Task: estimate the SOGGA11 result for ZrPtCuAl [F-43m].
Answer: E_form -0.8 eV per atom

Q: What does PBEsol give for SrNiO₃ (strontium nickelate) [P6₃mc, No. 186]?
A: The E_form is -1.8 eV per atom.

Task: estimate the r²SCAN+SOC result for Au₄Al₃ [I4/mmm, No. 139].
Answer: E_form -0.4 eV per atom

Q: What does PET-MAD-S 1.6+D3(BJ) (machine-learned potential) give for Li2CaMgBr5Cl [P1]?
A: The E_form is -2.1 eV per atom.

Q: What does rSCAN give for Ti₂NiAg [P4/mmm, No. 123]?
A: The E_form is -0.1 eV per atom.

Task: estimate the PBEsol result for Mg₂PtRhCu₄ [I4/mmm, No. 139].
Answer: E_form -0.3 eV per atom

Q: What does PET-MAD-S 1.6 (machine-learned potential) give for Zn₄Al [C2/m, No. 12]?
A: The E_form is 0.0 eV per atom.

Q: What does HSE06 give for CdBe₂STe₂ [C222, No. 21]?
A: The E_form is -0.3 eV per atom.

Q: What does LDA give for CuAgBr2Cl2 [C2] (remark: not the ground state; doubtful)?
A: The E_form is -0.6 eV per atom.

Task: estimate the rev-vdW-DF2 result for RbLiSe [P4/nmm].
Answer: E_form -1.3 eV per atom

Q: What does PBEsol give for PbSe₂ (lead diselenide) [Pnnm, No. 58]?
A: The E_form is -0.2 eV per atom.

Task: estimate the SevenNet-l3i5 (machine-learned potential) result for CaTaNO₂ [P4mm, No. 99].
Answer: E_form -2.3 eV per atom

Task: estimate the PBEsol result for In2Al5As5Sb2 [R3m].
Answer: E_form -0.3 eV per atom

Q: What does PBEsol give for KAcPH [P4/nmm, No. 129]?
A: The E_form is -0.7 eV per atom.

Q: What does OFR2 give for Ga₇PSb₆ [I4̄m2, No. 119] (remark: doubtful: it includes the strain energy of another functional's geometry)?
A: The E_form is -0.2 eV per atom.

Task: estimate the rSCAN result for Ca2Al3GaTe8 [Pm] (remark: doubtful: it includes the strain energy of another functional's geometry).
Answer: E_form -0.9 eV per atom